Calculated properties

hybrid DFT (HSE06) gives an oxygen divacancy in cubic scandium sesquioxide in Ia-3 a pairing energy for Fermi level at the host's own trapped hole's level (energy released on pairing) of -0.80 eV, a pairing energy for Fermi level in the middle of the gap (energy released on pairing) of -0.80 eV, a pairing energy for Fermi level at the conduction band minimum (energy released on pairing) of 0.12 eV and a pairing energy for neutral pair from neutral constituents (energy released on pairing) of 0.17 eV.

hybrid DFT (HSE06) gives gallium-site chromium in Y4Ga2O9 (yttrium gallium oxide) in P2_1/c a triple donor level (3+/2+) above E_v of 0.62 eV, a triple donor level (3+/2+) below E_c of 4.72 eV, a double donor level (2+/1+) above E_v of 1.38 eV, a double donor level (2+/1+) below E_c of 3.96 eV, a donor level (1+/0) above E_v of 3.15 eV and a donor ionization energy (1+/0) of 2.19 eV.

r2SCAN+rVV10 with HSE06 band edges gives indium-site cobalt in In2TeSe2 in I4_1md a number of unpaired electrons (q = -1) of 3.

DFT (r2SCAN) predicts that a neutral missing gallium atom in BiGaTeO6 in P312 (Ga-rich chemical potentials) has a defect formation energy (no ionic relaxation) of 10.39 eV and a total magnetic moment change ΔM of 1 μ_B.

r2SCAN with HSE06 band edges gives a missing cadmium atom in AgCd2AlS4 (silver cadmium aluminum sulfide) in I-42m (Δμ at the growth limit of lowest defect ΔH_f) a formation energy (charge +4, Fermi level at VBM) of 2.35 eV, a formation energy (charge +2, Fermi level at VBM) of 1.63 eV, a formation energy (charge -1, Fermi level at VBM) of 2.96 eV and a formation energy (charge -2, Fermi level at VBM) of 4.18 eV.

r2SCAN+rVV10 with HSE06 band edges gives arsenic-site oxygen in CaAl2Si2-type BaMg2As2 (Δμ at the growth limit of lowest defect ΔH_f) a formation energy (charge +1, Fermi level at VBM) of 1.05 eV, a formation energy (charge 0, Fermi level at VBM) of 2.49 eV and a formation energy (charge -1, Fermi level at VBM) of 4.72 eV.

r2SCAN with HSE06 band edges gives a missing fluorine atom in TbSF in P4/nmm (Δμ at the growth limit of lowest defect ΔH_f) a formation energy with the Fermi level at midgap of -0.29 eV.

hybrid DFT (HSE06) predicts that an InSiTe3(10-11) slab in P-31m (Te-terminated, with In beneath, from the bulk band edges) has a conduction band minimum below the vacuum level of 4.61 eV.

hybrid DFT (HSE06) predicts that the (110) surface of Ag3Sn2Ge3P6 in I-43m (ending in half a plane of Ag over Ge2P3, from the bulk band edges) has a conduction band minimum below the vacuum level of 4.60 eV.

DFT (r2SCAN) predicts that the (011) surface of Ba2SnS3F2 in Pnma (ending in Ba over S, from the bulk band edges) has an ionisation energy of 5.19 eV.

hybrid DFT (HSE06) gives the (10-1) surface of BaMo3O10 in P21/c (ending in 2 O over O, Mo, MoO, O, half a plane of O, Ba, O, Mo, 2 O, O, 2 O, O and Mo, pattern: 2 of 2 that end so, from the bulk band edges) an ionisation energy of 9.51 eV.

DFT (r2SCAN) predicts that In_i migration in rhombohedral lithium metatantalate in R3c (q = +3) has an energy barrier for migration within the (0 0 1) plane of 3.65 eV and an upper limit of the migration energy for three-dimensional diffusion of 4.21 eV.

r2SCAN with HSE06 band edges gives a missing indium atom in In2O(PO4) in P-1 (lattice site 2i, frac. coords [0.07, 0.29, 0.01]) (remark: further charges may be stable) a number of unpaired electrons (q = +1) of 0.00, a number of unpaired electrons (q = 0) of 1, a number of unpaired electrons (q = -1) of 0.00, a number of unpaired electrons (q = -2) of 1 and a number of unpaired electrons (q = -3) of 0.00.

DFT (r2SCAN) gives the random-alloy phase of GdTaxNb1−xO4 (x = 0.375) in C2/c a volume of 12.7 Å^3/atom.

DFT (r2SCAN) predicts that a (100)-oriented surface of Ni-Pd compound NiPd3 in P4/mmm (terminated by half a layer of Pd, with NiPd beneath) has a surface relaxation Δz of the outer Pd atoms (relative to the slab center, outward positive) of -0.10 Å.

r2SCAN on a learned potential's paths predicts that strontium vacancy diffusion in SrGeOSe2 in P2_12_12_1 (ion charge: 2, path: the easiest) has a diffusion energy barrier of 0.86 eV.

r2SCAN+rVV10 gives the Ba-Rh-Cu compound Ba2RhCu in P6_3/mmc a vertical distance between the top and bottom atoms of a layer of 3.96 Å, a monolayer strain on release from the crystal of 0.7 %, a bulk interlayer spacing of 8.33 Å and a min. interlayer contact length of 4.97 Å.

r2SCAN with HSE06 band edges gives interstitial silicon in pectolite (NaCa2Si3O8(OH)) (Δμ at the growth limit of lowest defect ΔH_f) a formation energy (charge -2, Fermi level at VBM) of 21.16 eV.

r2SCAN with HSE06 band edges predicts that a missing oxygen atom in tristrontium tungstate in P2_1/c (Wyckoff position 4e at (0.39, 0.05, 0.28)) (remark: further charges may be stable; From another starting structure this defect rearranged the whole cell, so a lower form exists, its energies are upper limits, and its levels may be wrong) has a double donor level (2+/1+) above E_v of 3.50 eV, a double donor level (2+/1+) below E_c of 1.03 eV, a donor level (1+/0) above E_v of 4.11 eV and a donor ionization energy (1+/0) of 0.42 eV.

DFT (r2SCAN) predicts that a (121)-oriented surface of BeCdSn2P4 (beryllium cadmium tin phosphide) in I-4 (terminated by half a layer of P, with Sn beneath, from the bulk band edges) has an ionisation energy of 5.28 eV.

DFT (r2SCAN) gives a (10-1)-oriented surface of Zr2TiPd4As4 (zirconium titanium palladium arsenide) in Pm (Pd-terminated, with Pd, As, Pd and Ti beneath) a work function of 4.28 eV.

hybrid DFT (HSE06) predicts that the (001) surface of Ba2Cu2ThS5 in C2/m (ending in half a plane of S over BaS, from the bulk band edges) has a conduction band minimum below the vacuum level of 4.66 eV.

DFT (r2SCAN) predicts that the (111) surface of PdIn in Pm-3m (ending in half a plane of Pd over In) has a surface energy of 1.01 J m⁻².

DFT (r2SCAN) predicts that a pair made of indium-site tin and a missing gallium atom in indium gallium zinc oxide in P2/m (ordered alloy structure) (remark: Sn_In–v_Ga(+2) can rearrange into a lower defect; the host may rearrange around Sn_In–v_Ga(+2); the host may rearrange around Sn_In–v_Ga(+1)) has a double donor level (2+/1+) above E_v of -0.33 eV.

r2SCAN with HSE06 band edges gives selenium-site fluorine in La2SiO4Se in Pbcm (remark: further charges may be stable) a number of unpaired electrons (q = +1) of 0.00 and a number of unpaired electrons (q = 0) of 1.

DFT (r2SCAN) gives the (01-15) surface of Sc2TeSe in R3m (ending in Sc over ScSe) a work function of 2.89 eV.

r2SCAN with HSE06 band edges predicts that zinc-site iron in monoclinic strontium zinc tungstate (remark: further charges may be stable; The perfect crystal gains by a distortion that a defect or a carrier set off in another calculation, so it is probably unstable at 0 K, and these numbers are for the undistorted form) has a number of unpaired electrons (q = +3) of 3, a number of unpaired electrons (q = +2) of 4, a number of unpaired electrons (q = +1) of 5, a number of unpaired electrons (q = 0) of 4, a number of unpaired electrons (q = -1) of 3 and a number of unpaired electrons (q = -2) of 2.

r2SCAN with HSE06 band edges gives Li on Zn's site in CaZnO2 in Pna21 (in the growth that favours it most) a formation energy with the Fermi level at midgap of 0.61 eV.

r2SCAN+U predicts that the (010) surface of Ba6Mn5O16 in Cmce (ending in BaO (out of BaMnO) over MnO, 2 O, BaO, Mn (out of BaMnO) and BaO) has a mean in-plane tensile surface stress of 1.2 N/m.

hybrid DFT (HSE06) gives a missing lanthanum atom in La5O2NS4 in C2/m (lattice site 4i, frac. coords [0.27, 0, 0.21]) a transition level (1-/3-) above E_v of 0.59 eV and a transition level (1-/3-) below E_c of 1.69 eV.

DFT (r2SCAN) gives a random alloy of Ni0.746Pt0.254 in Fm-3m a mean abs. μ_spin in Ni spheres of 0.87 μ_B and a mean abs. μ_spin in Pt spheres of 0.32 μ_B.

r2SCAN with HSE06 band edges predicts that Co on Ta's site in TaON in C2/m (site 4i at 0.19 0 0.8) has a double donor level (2+/1+) above E_v of 0.20 eV, a double donor level (2+/1+) below E_c of 3.17 eV, a donor level (1+/0) above E_v of 0.75 eV, a donor ionization energy (1+/0) of 2.62 eV, an acceptor ionization energy (0/1-) of 1.13 eV and an acceptor level (0/1-) below E_c of 2.25 eV.